Rb2O2 in Immm was studied in DFT (r2SCAN), where its volume per atom equals 22.1 A^3/atom.

Within r2SCAN+rVV10, BiI3 in Imm2 is found to have a net spin moment of 0.00 Bohr magnetons per atom.

Within RPBE against the same mixture, ZnAl2 in Pnma (compare: mixture) is found to have a ΔE_RPBE vs. competing-phase mixture of 31 meV atom⁻¹.

Within DFT (r2SCAN), Ru4LaKP4 in P4/mmm, No. 123 is found to have a theoretical band gap Eg of 0.00 eV.

WNa2Se4 in Pnma, No. 62 was studied in r2SCAN+rVV10, where its ρ equals 4.49 g/cm^3, its decomposition energy (negative if stable) equals 53 meV atom⁻¹ and its cohesive energy of the solid equals 3.84 eV/atom.

Within hybrid DFT (HSE06), Mg3N2 in P-3m1 is found to have an E_f of -0.65 eV/atom. In experiments on Mg3N2 (Ia-3), the formation enthalpy is -461.2 kJ/mol (298 K).

AlCo2Sc in Fm-3m, No. 225 was studied in DFT (r2SCAN) (remark: the magnetic order is undecided), where its net spin moment equals 0.00 Bohr magnetons per atom.

Within DFT (r2SCAN), Ta2CaH6 in I4/mmm, No. 139 is found to have an E_f of -0.32 eV/atom.

Be4CuV in F-43m, No. 216 was studied in DFT (r2SCAN), where its max. atomic moment equals 2.01 μB, its saturation magnetization equals 0.00 T, its absolute value of the spin polarization at EF equals 0.0 % and its ferromagnetic stabilization energy relative to the lowest competing magnetic order equals -11.3 meV per magnetic atom.

Within PBE, from the optical spectrum, YSb4Te3 in Pm-3m, No. 221 (wavelength: 532, thickness: 10) is found to have a plasma frequency of the Drude term of 8.10 eV.

Within r2SCAN+rVV10, from the Fermi surface, PdTeSe in P3m1, No. 156 is found to have an average plasma frequency of 4.97 eV.

Within r2SCAN+rVV10, rhombohedral NbNaO3 in R3c, No. 161 is found to have an E_f of -2.78 eV/atom. In the lab, NbNaO3 (orthorhombic, Pbcm) shows a formation enthalpy of -1287 kJ/mol (298 K).

Within r2SCAN+rVV10, RaSbO3 in Fm-3m, No. 225 is found to have a volume per atom of 15.6 A^3/atom.

Within DFT (r2SCAN), Sn5Ba in P6/mmm, No. 191 is found to have an electrical resistivity at 300 K of 54.2 uOhm cm.

RhMg2H6 in Fm-3m, No. 225 was studied in r2SCAN+rVV10, where its ρ equals 3.72 g/cm^3, its decomposition energy (negative if stable) equals 66 meV atom⁻¹, its cohesive energy of the solid equals 2.88 eV/atom and its density of states at the Fermi level equals 0.22 per eV per atom.

Within r2SCAN+rVV10 with independent particles and r2SCAN+rVV10's gap, Ga2TeSe2 in Cc, No. 9 is found to have an electronic contribution to the relative permittivity at the independent-particle level of 9.43 and a polarization anisotropy of the absorption onset of 0.50 eV.